Computed values

HSE06 + Boltzmann transport with a constant mean free path gives Cu5Sn2Te7 [C2] (r2SCAN-optimized geometry with lattice parameters b < c < a) (remark: not checked against measurements; without dispersion, so weakly bound layers or chains may lie too far apart) a transverse ordinary magnetoresistance Δρ/ρ_0 (three-axis mean, B × mean free path = 100 T·nm) of 2.1 %, a transverse ordinary magnetoresistance Δρ/ρ_0 (three-axis mean, B × mean free path = 1000 T·nm) of 48 %, a longitudinal orbital magnetoresistance Δρ/ρ at Bℓ = 100 T nm, averaged over three axes of 1.3 % and a longitudinal orbital magnetoresistance Δρ/ρ at Bℓ = 1000 T nm, averaged over three axes of 25 %.

HSE06 (relaxed in HSE06) gives interstitial H in amorphous In-Ga-Zn oxide (In:Ga:Zn = 2:3:1) (remark: a learned potential made the glass; not checked against measurements; leaves out levels buried in the valence band; some of its traps are shallow in r2SCAN, and may ionise in a larger cell) a standard deviation over sites of the filled Kohn-Sham defect level (charge -1, as a hydroxyl beside two trapped electrons) of 0.46 eV.